oxygen vacancy near the interface between nitrided SiO2 and the polar faces of 4H-SiC, nitrided SiO2/4H-SiC(000-1) interface 2 (C face), 5.4 Å into the a-SiO2, site coordinated by 2 Si by HISS (remark: one site in one model; the carrier is trapped on other atoms nearby; its rebonding leaves an atom further out short of a bond; not converged with the cell's size; the same calculation in HSE06 missed its lab check) -> spacing of the (q/q−1) and (q+1/q) charge transition levels, U_eff = ε(q/q−1) − ε(q+1/q), at q = +1 1.85 eV
bare W(110), surface W atom (bonded to 10 W, and to Al of the adsorbate; level with the adsorbate-free surface's top heavy atom; one of 2 alike) beside the adsorbed product of the step AlMe2(OiPr) → AlMe(OiPr)* + Me*, coverage 0.88 per nm² by RPBE ΔSCF on r2SCAN+rVV10 geometries (remark: its lab check passed, but had no case like this; the product may have lower forms) -> binding energy of the W 4f7/2 photoemission line (zero at the Fermi level, calibrated using one measured line) 30.98 eV, ΔBE(W 4f7/2) vs. the substrate peak -0.41 eV
amorphous InGaO_x (In/Ga = 1/5), O atom (bonded to 3 Ga; 2.76 Å from the defect) at an O vacancy with two H 4.2 and 7.2 Å away (charge +2; as one H on metal and a hydroxyl; the missing O was bonded to 3 Ga; the metals nearest to the vacant site are Ga at 1.9 Å, Ga at 2.2 Å, Ga at 2.3 Å, Ga at 3.0 Å and Ga at 3.0 Å) by LAK on r2SCAN geometries (remark: such values missed their lab check; a learned potential made the glass) -> nuclear quadrupole coupling constant C_Q of ¹⁷O 5.42 MHz
hydroxyl-covered anatase TiO2(001) with a terminal OH density of 4.7 × 10¹⁴ cm⁻², Cl atom (bonded to Si; accepting an H bond from O) of intact adsorbed SiH2Cl2, surface coverage 0.78 nm⁻² by HSE06 ΔSCF on r2SCAN+rVV10 geometries (remark: not checked against measurements; the real surface's full reconstruction is left out; partly dissociated, with a bond stretched by over 18%) -> ΔBE(Cl 2p3/2) vs. Cl bonded to Si in SiH2Cl2(g) -1.02 eV
clean Y2O3(111) slab with the bixbyite structure, ligand transfer O* + SiF4 → O-SiF3* + F*, which hands F to a top Y atom (originally bonded to 5 O), surface unit cell of 1.94 nm² by ωB97M-V//r2SCAN+rVV10 (remark: not checked against measurements) -> pre-reaction adsorption energy, negative for a bound state -2.51 eV
gaseous InMe(iBu), name: isobutyl(methyl)indium by binary-encounter-Bethe (BEB) theory on G0W0 levels//ωB97X-D3(BJ) (remark: not checked against measurements) -> σ_ion (total, electron impact, 8 eV) 0.282 Å², σ_ion (total, electron impact, 10 eV) 0.886 Å², σ_ion (total, electron impact, 12 eV) 1.62 Å², σ_ion (total, electron impact, 15 eV) 3.89 Å², σ_ion (total, electron impact, 20 eV) 8.39 Å², σ_ion (total, electron impact, 30 eV) 14.7 Å²
gas-phase dissociative ionization e⁻ + GaMe3(py) → GaMe3⁺ + pyridine + 2 e⁻, py: pyridine by B2GP-PLYP-D3(BJ)//ωB97X-D3(BJ) (remark: not checked against measurements) -> thermodynamic threshold energy at 0 K 9.37 eV
Si–O bond rupture on acid hydrolysis of Si(OH)2F-OH with H3O⁺ in aqueous medium, with 3 extra explicit water molecules and 1 M etchant, via an associative route by ωB97M-V/SMD//B3LYP-D4 (remark: this method missed its lab check; in ωB97M-V/SMD it lies below a neighboring minimum, so is no barrier from that side; probably too high, as the hydronium must stay beside the bond) -> G(TS1) − G(separated reactants) for Si–O formation at 25 °C 60.0 kJ/mol, G_rel of the 2nd TS (H transfer, 25 °C, reference: reactants at infinite separation) 58.1 kJ/mol, Gibbs free energy of TS3 (H transfer) relative to the separated reactants at 25 °C 59.5 kJ/mol
V_O + H + F complex near the a-HfO2/a-SiO2 interface, in the amorphous HfO2, 0.3 Å away from interface 1 by TASK (remark: one site in one model; shallow levels aren't counted) -> thermodynamically stable charge state with EF at the valence band maximum of amorphous HfO2 2 e, charge state of lowest formation energy at the conduction band minimum of amorphous HfO2 -2 e
reaction Co(iPr-amd)2* → Co(iPr-amd)* + iPr-amd* on Si-terminated CoSi2(111) precovered with 5.4 Cl per nm², 1.49 nm² cell, iPr-amd: N,N'-diisopropylacetamidinate by r2SCAN+rVV10//rev-vdW-DF2 (remark: the same calculation in rev-vdW-DF2 missed its lab check on clean surfaces' barriers; includes a transfer of charge that depends on the cell, and is probably overstated; a lower path may have been missed; may be bound too weakly, as this method favours another spin) -> activation energy from the adsorbed reactant 2.44 eV
layered hexagonal polymorph of AlN (kept unbuckled) with magnesium on 6.25% of the metal sites and 2.08% of the nitrogen sites vacant for charge balance, no applied stress, one SQS realization with cell contents Al45Mg3N47 by DFT (r2SCAN) (remark: not checked against measurements) -> a-axis lattice parameter 3.320 Å, unit-cell edge c 4.137 Å
(Ba, Zr) co-substituted perovskite SrTiO3 (2 Ba on Sr sites and 2 Zr on Ti sites per 8 formula units), one SQS realization, σ = 0, space group Cc by r2SCAN+rVV10 (remark: not checked against measurements) -> effective coordination number (ECoN) of Sr 10.5, largest deviation of Sr from its ideal lattice site 0.18 Å, ⟨Ti–X⟩ bond length 1.946 Å, min. Ti bond length 1.837 Å, effective coordination number (ECoN) of Ti 5.4, largest deviation of Ti from its ideal lattice site 0.17 Å
the transition state of the gas-phase protolysis Rh(C2H4)2Cp + CH3C(O)OH → Rh(CH3C(O)O)(C2H4)2 + CpH, singlet path by ωB97X-D3(BJ) -> d(H–C) of the forming bond 1.40 Å, Mayer bond order of the developing hydrogen–carbon bond 0.48
OH-terminated amorphous SiO2 (4.1 OH nm⁻²), band of the O-H stretch of weakly hydrogen-bonded OH bonded to Si (one mode per cell) at the reacting site before the step O-H* + O-Ru(EtCp)* → (O)2Ru* + EtCpH (earlier: Ru(EtCp)(dmpd) binds at O-H and loses dmpd as Hdmpd; dmpd = 2,4-dimethylpentadienyl), 1.5 nm² supercell by r2SCAN+rVV10 (remark: such values missed their lab check in r2SCAN+rVV10; one small patch, and a learned potential made the glass; rough for a hydrogen-bonded group) -> anharmonicity-corrected wavenumber (Morse model) 3554 cm-1
aqueous reaction [BF3(OSiH3)]⁻ + H2O → [BF3(OH)]⁻ + SiH3(OH), undissociated species, c = 1 mol/L, pure H2O as implicit solvent only by PBE0-D3(BJ)/SMD//B3LYP-D4 (remark: checked against only a few measurements) -> ΔrG(25 °C) 1.7 kJ/mol
F on O's site in amorphous In-Ga oxide (In:Ga = 3:1), at an O site originally bonded to Ga at 2.01 Å, In at 2.07 Å, In at 2.08 Å, In at 2.28 Å by DFT (r2SCAN) (remark: a learned potential made the glass; not checked against measurements; one site in one model) -> Fermi level, counted upwards from the conduction band minimum, at which the ion takes two electrons and parts into a neutral O vacancy and a distant ion (charge +1) 0.71 eV
MgZnO2 (Pmc21) with W on 12.5% of the Zn sites (2.6×10²¹ cm⁻³), ordered alloy, periodic array of neutral dopants, at the undoped r2SCAN lattice, site symmetry m, no spin-orbit coupling by LAK on r2SCAN geometries (remark: not checked against measurements; the host is distorted throughout the cell; another form is close in energy, and other methods may prefer it; the valence band edge is ill-defined) -> doping-induced energy shift of the lowest VBM sublevel, majority spin -0.518 eV, spectral weight of the lowest level of the split valence band edge (majority spin) 10 %, shift of the second-lowest majority-spin VBM-derived level upon doping -0.071 eV, spectral weight of the 2nd-lowest sublevel of the split VB edge for majority spin 40 %
surface-bound O2 on aluminum-terminated Ni2Al3(10-11) by detailed balance with unit sticking on RPBE//rev-vdW-DF2 (remark: the same calculation in rev-vdW-DF2 missed its lab check on binding energies; some starts fell apart, so it may be short-lived) -> desorption rate constant at 200 °C, log10(k/s⁻¹) -18.1, desorption rate constant at 300 °C, log10(k/s⁻¹) -12.1, desorption rate constant at 400 °C, log10(k/s⁻¹) -7.9
4H-SiC, complex of Mg on the Si site and Mg on the Si site, 4H, charge -1, S=3/2, h-site and k-site Si, nearly C1-symmetric by r2SCAN on HSE06 geometries (remark: such values missed their lab check; not corrected for spin contamination; values under 150 MHz may be the supercell's) -> ZFS parameter D (spin-spin only) 533 MHz, unsigned ZFS E value (electron spin dipolar term only) 144 MHz
amorphous InGaZnO_x (In/Ga/Zn molar ratio 4/2/3), O atom (neighbours Zn at 1.92 Å (which has 3 O), Ga at 2.10 Å (5 O), In at 2.10 Å (5 O), In at 2.58 Å (6 O); 3.3 Å from the defect) at an O vacancy (charge 0; the missing O was bonded to 1 In, 1 Ga and 1 Zn; nearest metals Ga at 1.5 Å, In at 1.7 Å, Zn at 2.3 Å, In at 3.2 Å and Zn at 3.4 Å), broadening = 1 eV, energy calibrated to expt. ZnO peak by r2SCAN with half a core hole (remark: not checked against measurements; a learned potential made the glass) -> cross section at the 1st of 4 maxima in the O K-edge NEXAFS spectrum 1.05 Mb, O K-edge XANES peak height (absolute cross section, 2nd of 4 peaks) 0.87 Mb, photoabsorption cross-section σ at the 3rd of 4 O K-edge peaks 1.03 Mb, σ_abs at the 4th of 4 O K-edge maxima 0.36 Mb
amorphous GaZnO_x (Ga/Zn = 1/1), Ga atom (with a share of the trapped electrons; neighbours O at 1.87, 1.88 and 1.95 Å; nearest metal Zn at 2.39 Å; 1.68 Å from the defect) at an O vacancy (charge 0; the missing O was bonded to 2 Ga and 1 Zn; nearest metals Ga at 1.7 Å, Zn at 1.9 Å, Ga at 2.9 Å, Ga at 3.0 Å and Ga at 3.6 Å) by DFT (r2SCAN) (remark: a learned potential made the glass; includes a lasting rearrangement of the glass) -> ns(defect) − ns(no defect) within the same atom's sphere 0.09
the reaction MoBr4* → MoBr3* + Br* on Si-terminated tetragonal MoSi2(112) precovered with 8.1 Cl per nm², 1.24 nm² cell by r2SCAN+rVV10//rev-vdW-DF2 (remark: the same calculation in rev-vdW-DF2 missed its lab check on clean surfaces' barriers; the surface itself rearranges; the layer has a lower arrangement that the search missed; the saddle has no imaginary mode on a rigid slab; the layer rearranges into a higher form than its reference, and a lower one may exist; may include a further rebuilding of the surface) -> activation energy from the adsorbed reactant 1.55 eV
addition channel of the gas-phase MoOCl4 + HBr reaction leading to Mo(OH)BrCl4 by ωB97X-D3(BJ) -> singlet TS entropy relative to isolated reactants (T = 298 K, p = 1 bar) -144.1 J/(mol K), zero-point energy of the singlet transition state relative to the separated reactants -0.7 kJ/mol
zinc-blende BP [F-43m], Y on the B site, charge state +2, off-center Y, free-carrier scattering neglected, defect concentration 1×10²⁰ cm⁻³ by r2SCAN + T-matrix and Boltzmann transport (remark: this method missed its lab check on dopants that give free carriers; rough, as its electronic state depends on the k-points; rough, as an atom is too loosely held to be harmonic; sensitive to a small gap between the defect's levels; its structure depends on the supercell's size) -> average phonon-defect scattering rate at 1.5 THz due to force-constant changes only 6.5 ns⁻¹, average phonon-defect scattering rate at 2 THz due to force-constant changes only 73 ns⁻¹, average phonon-defect scattering rate at 3 THz due to force-constant changes only 11 ns⁻¹, average phonon-defect scattering rate at 4 THz due to force-constant changes only 210 ns⁻¹, average phonon-defect scattering rate at 6 THz due to force-constant changes only 130 ns⁻¹, average phonon-defect scattering rate at 8 THz due to force-constant changes only 190 ns⁻¹
diamond (C), substitutional Na impurity, net spin moment: 0 μB for charge +1, 1 μB for charge 0, metastable defect configuration for charge 0 by DD-r2SCAN (remark: the spin is unsure; may be a broken-symmetry spin state) -> E(+/0) - E_VBM 1.90 eV, E_CBM - E(+/0) 3.69 eV
[Ru(C2H4NO2)2(OH)(H2O)] in aqueous solution, octahedral, doublet, ligand bound by 2 amine N and 2 carboxyl O; ligand, in any protonation state: glycinate by ωB97M-V/SMD//B3LYP-D4 with 12 explicit outer waters -> total IAO charge on the outer water molecules 0.00 e
the aqueous cleavage of the Si-O bond of SiF3-OGa(OH)2(H2O) (a cluster model of a silicate of Ga) by water (helped by H3PO4), 3 further explicit waters, etchant at 1 mol/L, associative path by r2SCAN-D4/SMD//B3LYP-D4 (remark: this method missed its lab check; includes the metal's uptake of water; the metal may hold too few waters; forms with a further bridge, which can be much lower, were left out) -> Gibbs energy change ΔG for forming the prereaction complex from the separated reactants at 25 °C -36.2 kJ/mol, G(TS1) − G(separated reactants) for Si–O formation at 25 °C -0.6 kJ/mol, ΔG(INT1, adduct) at 25 °C relative to separated reactants -12.8 kJ/mol, free energy of the second transition state (2 hydrogen transfers) with respect to the isolated reactants at 25 °C -10.1 kJ/mol, relative free energy at 25 °C of the adduct formed as the second intermediate, with the sum of the isolated reactants set to zero -23.9 kJ/mol, Gibbs free energy of the product complex relative to the separated reactants at 25 °C -35.2 kJ/mol
amorphous HfAl2O5, one N2 molecule, at one cell's lowest site, centred 0.73 Å from the nearest atom of the undisturbed glass, closest contact N to Hf 2.30 Å by rev-vdW-DF2 on r2SCAN+rVV10 geometries (remark: not checked against measurements; a learned potential made the glass; bonds of the glass change; for the intact gas, which may also react with the glass; counted from a lower form of the glass) -> ΔE_sol (free gas → dissolved state, negative if exothermic) 1.90 eV
gas-phase dissociative electron attachment e⁻ + S(OiPr)2 → S(OiPr) + OiPr⁻ by B2GP-PLYP-D3(BJ)//ωB97X-D3(BJ) (remark: not checked against measurements) -> thermodynamic threshold energy at 0 K 0.94 eV
monoclinic HfO2 [P21/c], Sn on Hf's site next to Ta on Hf's site, net spin 1 μB at charge 0 and 0 μB at charge -1 by DFT (r2SCAN) (remark: one charge is never the lowest (negative U); the host also self-traps holes; such barriers missed their lab check, and real ones can be far lower) -> classical activation energy for hole capture at charge -1, from the CC diagram 1.45 eV, activation barrier for capture of a hole at charge -1, Marcus model 1.32 eV
saddle-point configuration for an inward O hop at the (Co,Si)-terminated CoSi(100) surface, 5.1 O nm⁻² adsorbed layer with 4 atoms per cell, most weakly bound atom, between its lowest-energy site at depth 0 to 2.15 Å and that at depth 2.15 to 4.3 Å, other atoms of the layer left on the surface by rev-vdW-DF2 (remark: magnetic, but relaxed without spin) -> Δz of O from the topmost clean-surface atoms (positive outward) -2.48 Å, O–Si nearest-neighbour distance 1.67 Å, O–Co nearest-neighbour distance 1.83 Å, distance between O and its nearest O neighbour in the adsorbed layer 4.18 Å, q_Bader(O) -1.48 e
GaN, complex of F on the N site and Mn on the Ga site, total spin moment of 4 μB in the 0 charge state and 5 μB in the -1 charge state by DD-r2SCAN (remark: one charge is never the lowest (negative U); may be a broken-symmetry spin state; it has rearranged away from the named sites) -> mass-weighted lattice relaxation ΔQ between the 0 and -1 charge states 5.21 amu^½ Å, ΔR_max between charge states 0 and -1 0.56 Å